Computed values

1. the product complex of the gas-phase reaction Hf(MeCp)2(CH3)2 + Si(NH2)4 → Hf(MeCp)(CH3)2(NH2) + Si(NH2)3(cyclo[C(CH3)CHCHCHCH]), singlet; second reactant: a molecular model of an amino group; surface modeled: silicon nitride: r2SCAN-D4//ωB97X-D3(BJ) (remark: not checked against measurements) enthalpy at 298 K relative to the separated reactants 83.3 kJ/mol
2. diamond-cubic Ge (space group Fd-3m), (N_Ge + Al_Ge) complex, at the measured lattice, charge -1, spin 1/2, about Cs symmetry, nucleus: Al with 1 N at 1.90 Å and 3 Ge at 2.49 to 2.54 Å, part of the defect, 3.61 Å from the atom with the most spin: DD-PBE0 on HSE06 geometries (remark: this charge is never the stable one) quadrupole coupling eQVzz/h of ²⁷Al -6.22 MHz, net spin on the atom (in its Voronoi cell) 0.012 electrons
3. zircon-type HfO₄Si, Mnᵢ: r2SCAN with HSE06 band edges (remark: a lower state may be missing; less sure for a partly filled d or f shell; a charge may not be stable; the host's gap may be too narrow) transition level above valence band (-2/-3) 6.15 eV, transition level below conduction band (-2/-3) 1.09 eV
4. gas-phase reaction SiH₂F₂ + H₂ → SiH₃F + HF: transition-state theory with Eckart tunneling on ωB97M-V//ωB97X-D3(BJ) (remark: this method missed its lab check on rates) log10 of the reaction probability per collision (100 °C, high-pressure limit) -36.9, log10 of the reaction probability per collision (200 °C, high-pressure limit) -29.8, log10 of the reaction probability per collision (300 °C, high-pressure limit) -25.2, log10 of the reaction probability per collision (400 °C, high-pressure limit) -21.9
5. near-interface oxygen interstitial in a-Al₂O₃/bixbyite-In₂O₃(001), 0.0 Å into the amorphous Al2O3 from interface 2, bonded to 2 Al + 1 O at charge +2, bonded to 4 In at charge -2: HISS (remark: one site in one model; the defect moves or rebonds away from this site; its depth differs with its charge; the same calculation in HSE06 missed its lab check) effective correlation energy U (charge -1) -1.06 eV
6. reaction Ru(dmbd)(CO)3* → Ru(CO)3* + dmbd* on Al-terminated RuAl(100) precovered with 16.1 H per nm², 1.61 nm² cell, dmbd: 2,3-dimethylbutadiene: r2SCAN+rVV10//rev-vdW-DF2 (remark: the same calculation in rev-vdW-DF2 missed its lab check on clean surfaces' barriers; DFT didn't follow the whole path) activation barrier from the adsorbed reactant 0.36 eV, energy of the transition state relative to the gas-phase reactant -2.44 eV
7. cubic AlOs (space group Pm-3m), Au diffusing by the vacancy mechanism, on Os's site, paired with a vacancy of Os, rich limits set by the pure elements or spontaneous vacancies, ignoring other compounds: PBEsol on r2SCAN geometries (remark: the same calculation in r2SCAN missed its lab check; an upper bound; diffusion in real samples may be far faster) activation energy of diffusion with equilibrium vacancies (Os-rich) 4.38 eV, activation energy of diffusion with equilibrium vacancies (Al-rich) 3.67 eV
8. polar orthorhombic (Pca21) HfO2 with Sr on 6.25% of the cation sites and W on 6.25% of the cation sites, stress-free, one quasi-random Hf28Sr2W2O64 cell, uniform polarization reversal with the polar and spacer layers swapping roles: DFT (LDA) (remark: not checked against measurements) energy of the reversed state relative to the start, with the dopants left in place -5.9 meV per formula unit, spontaneous polarization (half the charge switched along c) 55.7 μC/cm²
9. BaO:Ca (rock salt, 4 Ca_Ba in 16 f.u.), one quasi-random cell, stress-free: DFT-PBEsol (remark: not checked against measurements) energy relative to 0.75 rock-salt BaO + 0.25 rock-salt CaO 130.4 meV per formula unit
10. melt-quenched amorphous InGaZnO₄ (quench rate 3 K/ps), O atom (bonded to 1 Ga and 3 Zn at 1.82 to 2.11 Å), defect-free, quenched sample 6: LAK on r2SCAN geometries (remark: such values missed their lab check; a learned potential made the glass; the sign means little, as η is near 1) quadrupole coupling C_Q of ¹⁷O 2.27 MHz
11. Nb₂O₅ in the amorphous state, one H2O molecule: rev-vdW-DF2 on r2SCAN+rVV10 geometries (remark: not checked against measurements; a learned potential made the glass; for the intact gas, which may also react with the glass; in some cells one of the path's saddles is unconfirmed, so the barrier may be too low, or a lower path may be missing, or what the saddle joins is unconfirmed, or the barrier is only a lower bound for its path, or the energy may include a settling of the glass) barrier to permeation (highest point of the easiest path through the glass, relative to the free gas, median over 5 cells) 0.22 eV
12. rocksalt-structured Zn₀.₆₇Mg₀.₃₃O with substitutional Al (8.33% of cation sites) and charge-compensating cation vacancies (4.17% of cation sites), stress-free, one quasi-random Zn26Mg16Al4O48 cell: DFT (LDA) (remark: the same calculation in r2SCAN+rVV10 missed its lab check) energy relative to the wurtzite phase -21.0 meV per formula unit
13. otherwise H-covered AlN(0001), reaction AlCH3(g) + NH2* → NH(AlH(CH3))* (insertion in a surface bond) at a surface Al atom, H on three top atoms in four, a neighbouring Al bears H, 1.00 nm² cell: r2SCAN+rVV10 (remark: not checked against measurements; the path was followed in a higher electronic state; the surface has already gained unpaired spins; the surface rearranged as it relaxed) adsorption energy before reaction (negative if bound) -2.45 eV
14. gaseous RhF, name: rhodium monofluoride: binary-encounter-Bethe (BEB) theory on Hartree-Fock orbitals with an ωB97M-V threshold (remark: not checked against measurements) total electron-impact ionization cross section at 10 eV 0.0885 Å², total electron-impact ionization cross section at 12 eV 0.433 Å², total electron-impact ionization cross section at 15 eV 1.21 Å², total electron-impact ionization cross section at 20 eV 2.69 Å²
15. polar orthorhombic (Pca21) HfO2 with La on 3.12% of the cation sites and P on 3.12% of the cation sites, stress-free, one quasi-random Hf30LaPO64 cell: r2SCAN+rVV10 density 10.117 g/cm³, effective polar phonon frequency 298 cm-1
16. amorphous In-Ga oxide (In:Ga = 1:2), O atom (bonded to 1 In and 2 Ga; 3.09 Å from the defect) at an O vacancy (charge +2; the missing O was bonded to 2 In and 1 Ga; nearest metals In at 1.6 Å, Ga at 2.6 Å, In at 2.6 Å, Ga at 3.1 Å and Ga at 3.6 Å): DFT (r2SCAN) (remark: such values missed their lab check; a learned potential made the glass; includes a lasting rearrangement of the glass) quadrupole coupling C_Q of ¹⁷O 6.20 MHz, field-gradient asymmetry η 0.07
17. gas-phase abstraction from B(CH₃)₃ by CF₃ to form B(CH₂)(CH₃)₂ and CHF₃: ωB97X-D3(BJ) activation entropy at 298 K and 1 bar (from separated reactants, doublet path) -147.9 J/(mol K), zero-point contribution to the activation enthalpy (from separated reactants, doublet path) -9.1 kJ/mol
18. atomic H adsorbed on Ru(10-15) precovered with 0.6 cymene per nm², 1.69 nm² cell, cymene: p-cymene: optB88-vdW//rev-vdW-DF2 (remark: the same calculation in rev-vdW-DF2 missed its lab check on clean surfaces; the search may have missed a lower arrangement of the layer; the clean surface's cell may differ in width) change in adsorption energy from the clean surface (positive if weaker) -0.07 eV
19. rhombohedral BaO₃Ti (space group R3m), Au_Ba: r2SCAN with HSE06 band edges (remark: the carriers may be the host's own; a charge may not be stable; this method missed its lab check) highest stable charge 3 e
20. m-HfO₂, (Oᵢ + Hᵢ) complex, net spin 1 μB at charge +2 and 0 μB at charge +1, in a metastable form at charge +2: hybrid DFT (HSE06) (remark: the pair isn't bound at some charges; one charge is only metastable; such values missed their lab check) relaxation energy (charge +2, from the geometry of charge +1) 0.51 eV, Huang Rhys factor (charge +2, from the geometry of charge +1) 13, effective phonon energy (charge +2, along the +2/+1 configuration coordinate) 24 meV, effective phonon energy (charge +1, along the +2/+1 configuration coordinate) 29 meV
21. amorphous In-Zn mixed oxide with a molar In-to-Zn ratio of 1:5, O atom (bonded to 4 Zn; 3.48 Å from the defect) at interstitial H (charge -1; as a hydroxyl; nearest metals Zn at 2.4 Å, Zn at 2.5 Å, Zn at 2.7 Å, Zn at 2.8 Å and Zn at 2.8 Å): HSE06 on r2SCAN geometries (remark: such values missed their lab check; a learned potential made the glass; it may ionize in a larger cell; metals trap two of the electrons, and in HSE06 such forms are almost never as stable as charge +1) quadrupole coupling C_Q of ¹⁷O 1.90 MHz
22. amorphous mixed oxide of indium, gallium and zinc in the atomic proportions 1:4:1, O atom (bonded to 1 In and 3 Ga at 1.84 to 2.61 Å), defect-free, quenched sample 6: LAK on r2SCAN geometries (remark: such values missed their lab check; a learned potential made the glass) quadrupole coupling C_Q of ¹⁷O 2.97 MHz
23. the reaction CH4* → CH3* + H* on Al/Cu-terminated η2-CuAl(001) (axes b < c < a): RPBE//rev-vdW-DF2 activation barrier from the adsorbed reactant 1.62 eV, energy of the transition state relative to the gas-phase reactant 1.67 eV
24. pre-reaction complex of the gas-phase ligand exchange RhCl(CO)₂ + BBr₃ → RhBr(CO)₂ + BBr₂Cl, singlet: ωB97X-D3(BJ) B-Cl distance (bond that the reaction forms) 3.50 Å, B-Cl Mayer bond order (bond that the reaction forms) 0.00
25. amorphous In-Zn mixed oxide with a molar In-to-Zn ratio of 1:2, O atom (of a hydroxyl; neighbours In at 2.18 Å (which has 6 O), In at 2.19 Å (6 O); H at 0.967 Å; 0.97 Å from the defect) at an O vacancy holding two H (charge +2; as one H on metal and a hydroxyl; the missing O was bonded to 2 In and 2 Zn; nearest metals Zn at 1.9 Å, In at 2.4 Å, Zn at 2.7 Å, In at 2.7 Å and Zn at 3.1 Å): LAK ΔSCF on r2SCAN geometries (remark: a learned potential made the glass; without the cell's charged background, about 0.2 eV higher per unit of positive charge) core-level O 1s binding-energy shift (relative to its element's mean in the defect-free film) 1.71 eV
26. V_N defect in the interface region of Al₂O₃ on GaN(0001), 0.9 Å into the GaN from interface 2, the N face, (000-1), of GaN against Al2O3: TASK (remark: one site in one model; the same calculation in HSE06 missed its lab check) transition level above valence band of GaN (+1/0) 3.03 eV
27. Gd_Al at the 180° (10-10) domain wall in wurtzite AlN, the zigzag inversion boundary IDB*, charge 0, one defect per 185 Å² of wall, wall moving held flat: HSE06 on r2SCAN+rVV10 geometries (remark: not checked against measurements) barrier for the wall to step through the defect (easier direction) 5.893 eV, barrier for the wall to step through the defect (harder direction) 6.043 eV, highest overall climb for the wall to pass the defect (easier direction) 5.995 eV, highest overall climb for the wall to pass the defect (harder direction) 6.043 eV, barrier for the same area of wall without the defect 5.947 eV
28. tetragonal Pt₂Si (space group I4/mmm), freestanding NW (wire axis ∥ [001], D = 0.45 nm), 6 atoms per repeat, as Pt4Si2, 300 K, current along the wire: DFT (r2SCAN) (remark: not checked against measurements; partly reconstructed from the ideal cut) ballistic conductance (Fermi level shifted by -0.2 eV) 0.998 G₀, ballistic conductance (Fermi level shifted by -0.1 eV) 0.926 G₀, ballistic conductance (Fermi level shifted by +0.1 eV) 3.03 G₀, ballistic conductance (Fermi level shifted by +0.2 eV) 3.98 G₀
29. an O vacancy with added 2 H near the interface of HfO2 on Ge(001), 0.4 Å into the amorphous HfO2 from interface 1, the upper (001) face of Ge against HfO2: hybrid DFT (HSE06) (remark: one site in one model; the passivant doesn't stay bonded at the defect; not checked against measurements) binding energy (positive if bound) relative to 2 separate atoms of interstitial H 1.4 Å into the amorphous HfO2 (Fermi level at the VBM of Ge) -0.37 eV, binding energy (positive if bound) relative to 2 separate atoms of interstitial H 1.4 Å into the amorphous HfO2 (Fermi level at mid-gap of Ge) -0.37 eV
30. clean W(110) surface, C atom (bonded to H, O and C, and to 2 W of the surface) of intact adsorbed butanal, coverage 0.88 per nm²: r2SCAN ΔSCF on r2SCAN+rVV10 geometries (remark: its lab check passed, but had no case like this) core-level C 1s binding energy (from the Fermi level, calibrated to one measured line) 285.74 eV
31. PH3 adsorbed on Si-terminated Mo5Si3(110): rev-vdW-DF2 (remark: this method missed its lab check) adsorption energy (negative if bound) -1.40 eV
32. trigonal Al₃Pd₂ (space group P-3m1), freestanding 1.05-nm-thick (11-20)-oriented thin film, 5 atomic layers: DFT (r2SCAN) (remark: this method missed its lab check on elements' work functions) work function 4.80 eV